First-principles data

| Formula | Symmetry | Case | Theory | Near-Fermi-level density of states (DOS, window half-width ≈ 0.2 eV) [states/eV per atom] |
|---|---|---|---|---|
| orthorhombic Ta2Al3 | No. 63 | 15 GPa | DFT (PBEsol) | 0.547 |